Q: What does r2SCAN-D4//ωB97X-D3(BJ) give for the gas-phase dissociative ionization e⁻ + Sn(SMe)4 → Sn(SMe)3⁺ + SMe + 2 e⁻ (remark: not checked against measurements)?
A: The thermochemical threshold energy at 0 K is 9.17 eV.

Task: estimate the B2GP-PLYP-D3(BJ)//ωB97X-D3(BJ) result for the gas-phase dissociative ionization e⁻ + MoCp(allyl) → Mo(allyl)⁺ + Cp + 2 e⁻ (remark: not checked against measurements; a ground state's spin is unsure).
Answer: thermochemical threshold energy at 0 K 10.47 eV

Q: What does ωB97M-V//ωB97X-D3(BJ) give for gas-phase SiF3⁺ production via e⁻ + SiF3(OH) → SiF3⁺ + OH + 2e⁻ (remark: not checked against measurements)?
A: The thermochemical threshold energy at 0 K is 14.97 eV.

Task: estimate the B2GP-PLYP-D3(BJ)//ωB97X-D3(BJ) result for the gas-phase dissociative ionization e⁻ + n-C6H14 → CH3CH2CHCH2CH2CH3⁺ + H + 2 e⁻ (parent molecule: hexane) (remark: this method's mean absolute error is over its lab check's limit).
Answer: thermochemical threshold energy at 0 K 11.03 eV

Q: What does B2GP-PLYP-D3(BJ)//ωB97X-D3(BJ) give for dissociative electron attachment to gas-phase Ru(C2H4)(CO)3 producing Ru(C2H4)(CO)2⁻ and CO (remark: not checked against measurements)?
A: The thermochemical threshold energy at 0 K is 0.18 eV.

Task: estimate the B2GP-PLYP-D3(BJ)//ωB97X-D3(BJ) result for the gas-phase electron-impact dissociative ionization SiCl(NH2)3 + e⁻ → Cl⁺ + Si(NH2)3 + 2e⁻ (remark: not checked against measurements).
Answer: thermochemical threshold energy at 0 K 17.94 eV

Task: estimate the r2SCAN-D4//ωB97X-D3(BJ) result for the gas-phase ion-pair formation e⁻ + NbO(OH)3 → NbO(OH)2⁺ + OH⁻ + e⁻ (remark: not checked against measurements).
Answer: thermochemical threshold energy at 0 K 11.02 eV

Task: estimate the r2SCAN-D4//ωB97X-D3(BJ) result for dissociative ionization of gaseous AuCl(PH3) by electron impact to give AuCl + PH3⁺ + 2 e⁻ (remark: not checked against measurements).
Answer: thermochemical threshold energy at 0 K 12.27 eV

Q: What does ωB97M-V//ωB97X-D3(BJ) give for the gas-phase ion-pair formation e⁻ + SnO → Sn⁺ + O⁻ + e⁻ (remark: not checked against measurements; unsure, as CCSD(T) disagrees)?
A: The thermochemical threshold energy at 0 K is 10.81 eV.

Q: What does r2SCAN-D4//ωB97X-D3(BJ) give for the gas-phase dissociative ionization e⁻ + BMeBr → BMe⁺ + Br + 2 e⁻ (remark: not checked against measurements)?
A: The thermochemical threshold energy at 0 K is 12.12 eV.

Q: What does PBE0-D3(BJ)//ωB97X-D3(BJ) give for F⁻ formation from gaseous InF2Cl by electron-induced ion-pair dissociation, leaving InFCl⁺ (remark: not checked against measurements)?
A: The thermochemical threshold energy at 0 K is 9.57 eV.

Task: estimate the CCSD(T)//ωB97X-D3(BJ) result for the production of NH2⁻ plus InH by dissociative attachment of a free electron to vapor-phase InH(NH2) (remark: not checked against measurements).
Answer: thermochemical threshold energy at 0 K 0.89 eV

Q: What does r2SCAN-D4//ωB97X-D3(BJ) give for O⁻ formation from gaseous OsO3F by electron-induced ion-pair dissociation, leaving OsO2F⁺ (remark: not checked against measurements)?
A: The thermochemical threshold energy at 0 K is 12.98 eV.

Task: estimate the PBE0-D3(BJ)//ωB97X-D3(BJ) result for the gas-phase dissociative ionization e⁻ + CF3C≡CF → C3F3⁺ + F + 2 e⁻ (parent molecule: tetrafluoropropyne).
Answer: thermochemical threshold energy at 0 K 12.86 eV

Task: estimate the r2SCAN-D4//ωB97X-D3(BJ) result for the gas-phase dissociative ionization e⁻ + TiCl(OMe) → TiCl⁺ + OCH3 + 2 e⁻ (remark: not checked against measurements).
Answer: thermochemical threshold energy at 0 K 11.86 eV

Task: estimate the r2SCAN-D4//ωB97X-D3(BJ) result for the gas-phase dissociative ionization e⁻ + SiH2(NMe3) → SiH(NMe3)⁺ + H + 2 e⁻ (remark: not checked against measurements).
Answer: thermochemical threshold energy at 0 K 9.33 eV

Q: What does B2GP-PLYP-D3(BJ)//ωB97X-D3(BJ) give for the gas-phase electron-impact dissociative ionization CHF2 + e⁻ → F⁺ + CHF + 2e⁻ (remark: not checked against measurements)?
A: The thermochemical threshold energy at 0 K is 22.27 eV.

Q: What does r2SCAN-D4//ωB97X-D3(BJ) give for the gas-phase dissociative ionization e⁻ + CoMe2 → CoMe + CH3⁺ + 2 e⁻ (remark: not checked against measurements)?
A: The thermochemical threshold energy at 0 K is 12.04 eV.

Q: What does B2GP-PLYP-D3(BJ)//ωB97X-D3(BJ) give for the gas-phase dissociative ionization e⁻ + InHF2 → InHF⁺ + F + 2 e⁻ (remark: not checked against measurements)?
A: The thermochemical threshold energy at 0 K is 12.42 eV.

Task: estimate the CCSD(T)//ωB97X-D3(BJ) result for the gas-phase electron-impact dissociative ionization GeS2 + e⁻ → S⁺ + GeS + 2e⁻ (remark: not checked against measurements).
Answer: thermochemical threshold energy at 0 K 12.86 eV

Task: estimate the B2GP-PLYP-D3(BJ)//ωB97X-D3(BJ) result for the reaction AsFCl(g) + e⁻ → AsCl⁺(g) + F(g) + 2e⁻ (remark: not checked against measurements).
Answer: thermochemical threshold energy at 0 K 13.24 eV

Task: estimate the CCSD(T)//ωB97X-D3(BJ) result for gas-phase Al(O2CH)2⁺ production via e⁻ + Al(O2CH)3 → Al(O2CH)2⁺ + O2CH + 2e⁻ (remark: not checked against measurements).
Answer: thermochemical threshold energy at 0 K 12.23 eV

Task: estimate the B2GP-PLYP-D3(BJ)//ωB97X-D3(BJ) result for the gas-phase dissociative electron attachment e⁻ + MoCp2Br2 → MoCpBr2 + Cp⁻ (remark: not checked against measurements).
Answer: thermochemical threshold energy at 0 K 1.42 eV

Q: What does PBE0-D3(BJ)//ωB97X-D3(BJ) give for dissociative ionization of gaseous SbBr2(NH2) by electron impact to give SbBr2 + NH2⁺ + 2 e⁻ (remark: not checked against measurements)?
A: The thermochemical threshold energy at 0 K is 13.80 eV.